Simulation summary

1. Li12Ag6In (R-3), (0001) surface: r2SCAN meta-GGA (remark: on (0001), O next to Li, H to Ag and Li) r²SCAN barrier height ΔE‡ for dissociating adsorbed H<sub>2</sub>O 0.19 eV, DFT-r2SCAN energy of side-by-side H<sub>2</sub>O dissociation products -2.38 eV, transition-state energy E<sub>TS</sub> for dissociative adsorption of H<sub>2</sub>O (r²SCAN) -0.628 eV
2. Zr5FeSb3 (P63/mcm), (10-10) surface: r2SCAN meta-GGA (remark: on (10−10), nearest to Zr) r²SCAN barrier height ΔE‡ for dissociating adsorbed H<sub>2</sub>O 0.60 eV, transition-state energy E<sub>TS</sub> for dissociative adsorption of H<sub>2</sub>O (r²SCAN) -0.464 eV
3. RuGe<sub>2</sub> (C2/m), (2 0 -1) surface plane: r2SCAN meta-GGA (remark: on (20−1), next to Ge) r²SCAN barrier height ΔE‡ for dissociating adsorbed H<sub>2</sub>O 0.46 eV, kinetic barrier to dissociative adsorption of H<sub>2</sub>O gas with the r2SCAN meta-GGA 0.20 eV, DFT-r2SCAN energy of side-by-side H<sub>2</sub>O dissociation products -0.54 eV, transition-state energy E<sub>TS</sub> for dissociative adsorption of H<sub>2</sub>O (r²SCAN) 0.199 eV
4. Ni<sub>3</sub>Co<sub>3</sub>Fe (P6<sub>3</sub>/m), (0001) surface plane: r2SCAN meta-GGA (remark: on (0001), O next to Co and Fe, H to Co and Ni) r²SCAN barrier height ΔE‡ for dissociating adsorbed H<sub>2</sub>O 0.81 eV, kinetic barrier to dissociative adsorption of H<sub>2</sub>O gas with the r2SCAN meta-GGA 0.32 eV, transition-state energy E<sub>TS</sub> for dissociative adsorption of H<sub>2</sub>O (r²SCAN) 0.317 eV
5. GdCo4Sn6 (I-42m), (001) surface: r2SCAN meta-GGA (remark: on (001), O next to Gd, H to Co and Gd) r²SCAN barrier height ΔE‡ for dissociating adsorbed H<sub>2</sub>O 0.50 eV, transition-state energy E<sub>TS</sub> for dissociative adsorption of H<sub>2</sub>O (r²SCAN) -0.294 eV
6. Ta6Nb3Te2S3 (P21/m), (001) surface: r2SCAN meta-GGA (remark: on (001), next to Nb) r²SCAN barrier height ΔE‡ for dissociating adsorbed H<sub>2</sub>O 1.03 eV, kinetic barrier to dissociative adsorption of H<sub>2</sub>O gas with the r2SCAN meta-GGA 0.31 eV, DFT-r2SCAN energy of side-by-side H<sub>2</sub>O dissociation products -0.87 eV, transition-state energy E<sub>TS</sub> for dissociative adsorption of H<sub>2</sub>O (r²SCAN) 0.309 eV
7. ZnTi<sub>3</sub>N (Cmcm), (1 3 0) surface plane: r2SCAN meta-GGA (remark: on (130), O nearest to Ti, H to Zn) r²SCAN barrier height ΔE‡ for dissociating adsorbed H<sub>2</sub>O 0.30 eV, transition-state energy E<sub>TS</sub> for dissociative adsorption of H<sub>2</sub>O (r²SCAN) -0.673 eV
8. Co<sub>2</sub>B (I4/mcm), (2 1 1) surface plane: r2SCAN meta-GGA (remark: on (211), next to Co) r²SCAN barrier height ΔE‡ for dissociating adsorbed H<sub>2</sub>O 0.85 eV, kinetic barrier to dissociative adsorption of H<sub>2</sub>O gas with the r2SCAN meta-GGA 0.19 eV, DFT-r2SCAN energy of side-by-side H<sub>2</sub>O dissociation products -0.93 eV, transition-state energy E<sub>TS</sub> for dissociative adsorption of H<sub>2</sub>O (r²SCAN) 0.189 eV
9. MoNb<sub>3</sub> (Fm-3m), (1 1 0) surface plane: r2SCAN meta-GGA (remark: on (110), next to Nb) r²SCAN barrier height ΔE‡ for dissociating adsorbed H<sub>2</sub>O 0.22 eV, DFT-r2SCAN energy of side-by-side H<sub>2</sub>O dissociation products -2.23 eV, transition-state energy E<sub>TS</sub> for dissociative adsorption of H<sub>2</sub>O (r²SCAN) -0.464 eV
10. Ni<sub>15</sub>Fe<sub>2</sub>Ca<sub>2</sub> (R-3m), (0001) surface plane: r2SCAN meta-GGA (remark: on the CaNi3 side of (0001), next to Ca and Ni) r²SCAN barrier height ΔE‡ for dissociating adsorbed H<sub>2</sub>O 0.31 eV, transition-state energy E<sub>TS</sub> for dissociative adsorption of H<sub>2</sub>O (r²SCAN) -0.43 eV, DFT-r2SCAN energy of side-by-side H<sub>2</sub>O dissociation products -2.32 eV
11. Ga<sub>2</sub>RuNp (P2<sub>1</sub>/m), (1 2 0) surface plane: r2SCAN meta-GGA (remark: on (120), O next to Np, H to Np and Ru) r²SCAN barrier height ΔE‡ for dissociating adsorbed H<sub>2</sub>O 0.51 eV, DFT-r2SCAN energy of side-by-side H<sub>2</sub>O dissociation products -1.41 eV, transition-state energy E<sub>TS</sub> for dissociative adsorption of H<sub>2</sub>O (r²SCAN) -0.344 eV
12. TiHfB<sub>4</sub> (P6/mmm), (10-12) surface plane: r2SCAN meta-GGA (remark: on (10−12), O next to Hf, H to B and Hf) r²SCAN barrier height ΔE‡ for dissociating adsorbed H<sub>2</sub>O 0.28 eV, DFT-r2SCAN energy of side-by-side H<sub>2</sub>O dissociation products -1.90 eV, transition-state energy E<sub>TS</sub> for dissociative adsorption of H<sub>2</sub>O (r²SCAN) -0.599 eV